{"compound": "orthorhombic La3Pt3Ni (100) surface", "space_group": "Imm2, orthorhombic", "system": "d_slab = 10.1 Å", "method": "PBEsol", "density of states within about 0.2 eV of the Fermi level [states/eV per atom]": 0.686}
{"compound": "Fr2BiF6", "system": "(10-11) film, about 8 Å thick (on the ordered crystal's own axes), with Br for the outermost F", "method": "HSE06", "density of states within about 0.2 eV of the Fermi level [states/eV per atom]": 0.134}
{"compound": "orthorhombic NbNiGe (010) surface", "space_group": "Pnma, orthorhombic", "system": "d_slab = 5.6 Å", "method": "PBEsol", "density of states within about 0.2 eV of the Fermi level [states/eV per atom]": 0.813}
{"compound": "tetragonal Sr2Pd4P3", "space_group": "I-4m2, tetragonal", "method": "r2SCAN", "density of states within about 0.2 eV of the Fermi level [states/eV per atom]": 0.439}
{"compound": "cubic IrRhZnSi", "space_group": "F-43m, cubic", "method": "optB86b-vdW", "density of states within about 0.2 eV of the Fermi level [states/eV per atom]": 0.479, "mean Fermi velocity [10⁵ m/s]": 3.916}
{"compound": "tetragonal Ni2AuIn (100) surface", "space_group": "I-4m2, tetragonal", "system": "d_slab = 5.7 Å", "method": "PBEsol", "remark": "doubtful", "density of states within about 0.2 eV of the Fermi level [states/eV per atom]": 1.060}
{"compound": "CaScNi2Al4", "space_group": "Amm2", "system": "(010) surface, 6.0 Å film", "method": "HSE06", "density of states within about 0.2 eV of the Fermi level [states/eV per atom]": 0.576}
{"compound": "CoAuSn4", "space_group": "R-3m", "system": "(11-20) surface, 13.4 Å film", "method": "HSEsol", "density of states within about 0.2 eV of the Fermi level [states/eV per atom]": 0.334}